{"formula": "Ru atom inserted into amorphous HfSiO₄", "case": "q = +2, midgap Fermi level, mean over the most stable site in each supercell", "xc": "HSE06 on r²SCAN geometries", "remark": "not checked against measurements; a learned potential made the glass", "solution energy relative to a free Ru atom [eV]": -3.07}
{"formula": "organosilicate glass (SiCOH) with one methyl group to three Si (modelled as Si30C10O55H30)", "case": "one CO molecule, at one cell's lowest site, centred 3.03 Å from the nearest atom of the undisturbed glass, closest contact C to H 2.91 Å", "xc": "r²SCAN on r²SCAN+rVV10 geometries", "remark": "not checked against measurements; the glass is a bond-switching model", "incorporation energy relative to the isolated gas species (negative if bound) [eV]": -0.07}
{"formula": "hexagonal TaN", "sg": "P6̄m2", "case": "substitutional W impurity at the Ta site, rich limits from the elemental reference phases or the onset of spontaneous vacancy formation, neglecting secondary compound phases", "xc": "optB86b-vdW on r²SCAN geometries", "remark": "not checked against measurements", "dissolution energy of W from bulk W (Ta-rich) [eV]": 1.60, "dissolution energy of W from bulk W (N-rich) [eV]": -1.07}
{"formula": "methyl-terminated OSG (SiCOH) with Me/Si ≈ 0.67 (Si₂₇C₁₈O₄₅H₅₄ cell)", "case": "one triplet O2 molecule, energetically preferred site in one glass model, centered 2.67 Å from the nearest atom of the unperturbed network, closest approach O–H at 2.61 Å", "xc": "r²SCAN+rVV10", "remark": "not checked against measurements; the glass is a bond-switching model; the search can miss sites where the gas takes an electron or reacts", "incorporation energy relative to the isolated gas species (negative if bound) [eV]": -0.28, "solution-energy zero-point correction ΔE_ZPE [eV]": 0.02}
{"formula": "densified amorphous SiO2", "case": "one He atom, at one cell's lowest site, centred 2.76 Å from the nearest atom of the undisturbed glass, closest contact He to O 2.78 Å", "xc": "PBE0-D3(BJ) on r²SCAN+rVV10 geometries", "remark": "not checked against measurements; the glass is a bond-switching model", "incorporation energy relative to the isolated gas species (negative if bound) [eV]": -0.03}
{"formula": "ZrSiO₄ (amorphous)", "case": "one He atom, energetically preferred site in one glass model, centered 2.78 Å from the nearest atom of the unperturbed network, closest approach He–O at 2.79 Å", "xc": "r²SCAN+rVV10", "remark": "not checked against measurements; a learned potential made the glass", "incorporation energy relative to the isolated gas species (negative if bound) [eV]": -0.04, "solution-energy zero-point correction ΔE_ZPE [eV]": 0.02}
{"formula": "tetragonal Al₂Cu", "sg": "I4/mcm", "case": "O at a vacancy trap on the Cu sublattice, O coordinated by 4 Al, vacancy formation energy included, O referenced to O₂ gas and removed Cu to elemental Cu", "xc": "r²SCAN+rVV10 on rescaled r²SCAN geometries", "remark": "not checked against measurements", "E_sol (no ZPE) [eV]": -3.07, "solution energy E_sol with r²SCAN ZPE [eV]": -3.05}
{"formula": "Mg atom inserted into amorphous Cu₅₀Ta₅₀", "case": "atom relaxed after insertion at the largest voids, unweighted mean over sites", "xc": "PBEsol on r²SCAN geometries", "remark": "not checked against measurements; a learned potential made the glass", "solution energy relative to bulk Mg [eV]": 0.85, "saddle-point energy of the lowest-barrier hop relative to bulk Mg [eV]": 2.24}
{"formula": "Tl atom inserted into amorphous Si₃N₄", "case": "q = +1, midgap Fermi level, mean over the most stable site in each supercell", "xc": "DFT-r2SCAN", "remark": "not checked against measurements; a learned potential made the glass; the guest binds to a flaw of the glass in some cells; the glass settled further in some cells", "solution energy relative to bulk Tl [eV]": 1.56, "solution energy relative to a free Tl atom [eV]": -0.53}
{"formula": "amorphous Zr2Al2O7", "case": "one He atom, at one cell's lowest site, centred 2.55 Å from the nearest atom of the undisturbed glass, closest contact He to O 2.57 Å", "xc": "PBE0-D3(BJ) on r²SCAN+rVV10 geometries", "remark": "not checked against measurements; a learned potential made the glass", "incorporation energy relative to the isolated gas species (negative if bound) [eV]": 0.10}
{"formula": "orthorhombic TiSi₂", "sg": "Fddd", "case": "N in an interstitial position, most favorable position, N surrounded by 2 Si and 1 Ti atoms, supplied by NH₃ decomposition with H₂ evolution", "xc": "RPBE on rescaled r²SCAN geometries", "remark": "not checked against measurements", "E_sol (no ZPE) [eV]": 1.86, "solution energy E_sol with r²SCAN ZPE [eV]": 1.46}
{"formula": "Na atom inserted into amorphous W₂N", "case": "atom relaxed after insertion at the largest voids, unweighted mean over sites", "xc": "RPBE on r²SCAN geometries", "remark": "not checked against measurements; a learned potential made the glass", "solution energy relative to bulk Na [eV]": 1.09}